With vdW-DF2, we obtain for dicobalt hexacarbonyl tert-butylacetylene adsorbed on bare TiN(111), ending in Ti (coverage 0.68 per nm², reacted: split into Co2C12H9O6 (on Ti) and H (on Ti), 1 C-H bond opened) (remark: the same calculation in r2SCAN+rVV10 missed its lab check; other products may be lower) a reactive adsorption energy from the gas (negative if exothermic) of -11.76 eV.

With ωB97M-V//r2SCAN+rVV10, we obtain for SiMe3(OH) adsorbed on bare monoclinic HfO2(-111) (coverage 0.76 per nm², reacted: split into SiC3H9O (on Hf) and H (on O), 1 O-H bond opened) (remark: not checked against measurements; other products may be lower) a reactive adsorption energy from the gas (negative if exothermic) of -2.37 eV.

With HSE06-D3//r2SCAN+rVV10, we obtain for SiH2I2-adsorbed slab of hydroxylated β-Ga2O3(010) with 5.8 terminal OH and 5.8 bridging OH per nm² (coverage 0.73 per nm², reacted: split into SiH2I (on O) and I (on Ga), 1 I-Si bond opened) (remark: not checked against measurements; other products may be lower) a reactive adsorption energy from the gas (negative if exothermic) of -2.21 eV.

Calculations on C2H4 adsorbed on bare Ti(0001) (coverage 0.84 per nm², reacted: split into C2H2 (on Ti) and 2 × H (on Ti), 2 C-H bonds opened) with r2SCAN+rVV10 (remark: this method missed its lab check; the slab's magnetism is unchecked; the slab's magnetism is probably much exaggerated; other products may be lower) yield a reactive adsorption energy from the gas (negative if exothermic) of -4.35 eV.

With vdW-DF2, we obtain for Ta(110) with adsorbed MoF6 and no other surface species or termination layer (coverage 0.81 per nm², reacted: split into MoF4 (on Ta) and 2 × F (on Ta), 2 Mo-F bonds opened) (remark: the same calculation in r2SCAN+rVV10 missed its lab check; other products may be lower) a reactive adsorption energy from the gas (negative if exothermic) of -6.92 eV.

Calculations on SiMe4 adsorbed on bare rutile SnO2(110) (coverage 0.78 per nm², reacted: split into SiC3H9 (on O) and CH3O (with O from the surface, unbound), 1 Si-C bond opened) with r2SCAN+rVV10 (remark: not checked against measurements; electrons probably enter the slab's conduction band, so it's sensitive to the cell and method; depends on the slab's thickness; other products may be lower) yield a reactive adsorption energy from the gas (negative if exothermic) of -0.56 eV.

Calculations on HBr on GaN(10-10) with every top Ga capped by one OH and every top N capped by one H (coverage 1.01 per nm², reacted: split into Br (unbound) and H (on O), 1 Br-H bond opened) with RPBE-D3//r2SCAN+rVV10 (remark: not checked against measurements; other products may be lower) yield a reactive adsorption energy from the gas (negative if exothermic) of -0.89 eV.

Calculations on HNMe2 adsorbed on GaAs(110), with one OH on each top Ga and one H on each top As (coverage 0.74 per nm², reacted: C2H8N (with H from the surface, unbound)) with rev-vdW-DF2//r2SCAN+rVV10 (remark: not checked against measurements; the surface is metastable, as it has a lower form; other products may be lower) yield a reactive adsorption energy from the gas (negative if exothermic) of -1.67 eV.

Calculations on GeH4 on chlorinated rutile TiO2(110) (2.6 terminal Cl and 2.6 bridging Cl per nm²) (coverage 0.87 per nm², reacted: split into GeH2 (on Cl and O) and H2 (unbound), 2 Ge-H bonds opened and 1 H-H bond formed) with HSE06-D3//r2SCAN+rVV10 (remark: not checked against measurements; depends on the slab's thickness; other products may be lower) yield a reactive adsorption energy from the gas (negative if exothermic) of -0.37 eV.

Calculations on Ni(100) with adsorbed MoO2Cl2 and no other surface species or termination layer (coverage 1.04 per nm², reacted: split into MoO2Cl (on Ni) and Cl (on Ni), 1 Mo-Cl bond opened) with vdW-DF2 (remark: the same calculation in r2SCAN+rVV10 missed its lab check; other products may be lower) yield a reactive adsorption energy from the gas (negative if exothermic) of -2.26 eV.

Calculations on SiH2Cl2 adsorbed on bare monoclinic ZrO2(001) (coverage 0.93 per nm², reacted: split into SiH2 (on O and Zr) and 2 × Cl (on Zr), 2 Si-Cl bonds opened) with r2SCAN+rVV10 (remark: not checked against measurements; the surface is metastable, as it has a lower form; other products may be lower) yield a reactive adsorption energy from the gas (negative if exothermic) of -3.75 eV.

With rev-vdW-DF2//r2SCAN+rVV10, we obtain for trifluoroacetylacetone (enol) adsorbed on Si(111), with one H on each top Si atom (coverage 0.87 per nm², reacted: C5H6O2F3 (with H from the surface, on Si), 1 O-H bond opened and 1 O-H bond formed) (remark: not checked against measurements; other products may be lower) a reactive adsorption energy from the gas (negative if exothermic) of -1.24 eV.

Calculations on EtSH adsorbed on bare tetragonal W2N(001), of the β-Mo2N type (coverage 0.68 per nm², reacted: split into C2H5S (on W) and H (on W), 1 S-H bond opened) with r2SCAN+rVV10 (remark: this method missed its lab check; the surface is metastable, as it has a lower form; other products may be lower) yield a reactive adsorption energy from the gas (negative if exothermic) of -3.20 eV.

With r2SCAN+rVV10, we obtain for Ta(NMe2)5 adsorbed on Ge(100)-(2×1), with one OH and one H on each dimer, and every OH on the same side of the row (coverage 0.78 per nm², reacted: split into TaC8H25N4O (with OH from the surface, unbound) and C2H6N (on Ge), 1 Ta-N bond opened) (remark: not checked against measurements; other products may be lower) a reactive adsorption energy from the gas (negative if exothermic) of -1.20 eV.

Calculations on octafluorocyclobutane adsorbed on bare β-Si3N4(0001) (coverage 0.67 per nm², reacted: split into C4F5 (on N and Si) and 3 × F (on Si), 3 C-F bonds opened) with r2SCAN+rVV10 (remark: not checked against measurements; the surface is metastable, as it has a lower form; other products may be lower) yield a reactive adsorption energy from the gas (negative if exothermic) of -7.65 eV.

With r2SCAN+rVV10, we obtain for Si2H6 on the pristine bixbyite In2O3 (111) surface (coverage 0.56 per nm², reacted: split into 2 × SiH3 (on O), 1 Si-Si bond opened) (remark: not checked against measurements; electrons probably enter the slab's conduction band, so it's sensitive to the cell and method; other products may be lower) a reactive adsorption energy from the gas (negative if exothermic) of -3.68 eV.

With HSE06-D3//r2SCAN+rVV10, we obtain for WCl5/hydroxylated bixbyite Y2O3(111), bridging OH density 3.1 nm⁻² (coverage 0.52 per nm², reacted: split into WCl4 (on O and Y) and Cl (on Y), 1 W-Cl bond opened) (remark: not checked against measurements; other products may be lower) a reactive adsorption energy from the gas (negative if exothermic) of -5.37 eV.

With rev-vdW-DF2, we obtain for SiMe3Cl adsorbed on Pt(111), with a quarter layer of O in fcc hollows (2×2) (coverage 0.94 per nm², reacted: split into SiC3H9 (on O) and Cl (on Pt), 1 Si-Cl bond opened) (remark: not checked against measurements; other products may be lower) a reactive adsorption energy from the gas (negative if exothermic) of -1.09 eV.

With r2SCAN+rVV10, we obtain for SiMe3Cl adsorbed on bare Nb(110) (coverage 0.81 per nm², reacted: split into SiC3H9 (on Nb) and Cl (on Nb), 1 Si-Cl bond opened) (remark: this method missed its lab check; other products may be lower) a reactive adsorption energy from the gas (negative if exothermic) of -2.93 eV.

With rev-vdW-DF2//r2SCAN+rVV10, we obtain for HNMe2 adsorbed on chlorinated α-Al2O3(0001), with 5.1 terminal Cl and 5.1 bridging OH per nm² (coverage 0.73 per nm², reacted: C2H8N (with H from the surface, unbound)) (remark: not checked against measurements; other products may be lower) a reactive adsorption energy from the gas (negative if exothermic) of -2.03 eV.

With r2SCAN+rVV10, we obtain for SiMe3(NHSiMe3) adsorbed on bare wurtzite ZnO(10-10) (coverage 0.54 per nm², reacted: split into Si2C5H16N (on O and Zn) and CH3 (on Zn), 1 Si-C bond opened) (remark: not checked against measurements; other products may be lower) a reactive adsorption energy from the gas (negative if exothermic) of -2.61 eV.

With RPBE-D3//r2SCAN+rVV10, we obtain for HBr adsorbed on α-cristobalite SiO2(101) with 4.9 OCH3 per nm² (coverage 0.61 per nm², reacted: split into CH3Br (with CH3 from the surface, unbound) and H (on O), 1 Br-H bond opened) (remark: not checked against measurements; other products may be lower) a reactive adsorption energy from the gas (negative if exothermic) of -0.80 eV.

Calculations on O3 on the P-dimer-terminated InP(100)-(2×2) surface with one H on each dimer (coverage 0.72 per nm², reacted: split into O (on In and P) and 2 × O (on P), 2 O-O bonds opened) with r2SCAN+rVV10 (remark: not checked against measurements; other products may be lower) yield a reactive adsorption energy from the gas (negative if exothermic) of -9.88 eV.

Calculations on atomic N adsorbed on diamond(111), with one H on each top C atom (coverage 1.14 per nm², reacted: NH (with H from the surface, on C)) with rev-vdW-DF2//r2SCAN+rVV10 (remark: not checked against measurements; other products may be lower) yield a reactive adsorption energy from the gas (negative if exothermic) of -3.03 eV.